formula	space group	method	result	experiment
zinc-blende AlP	F-43m	HSE06@PBE	calculated band gap 2.31 eV	band gap 2.45 eV (300 K, indirect)
PdNi₂Si₃	P4mm	LDA	lattice constant a 3.176 Å; lattice constant c 14.34 Å; density 7.072 g/cm³; mean distance to the nearest neighbour 2.315 Å; shortest distance from Pd to its first shell of neighbours 2.400 Å; longest distance from Pd to its first shell of neighbours 2.760 Å	-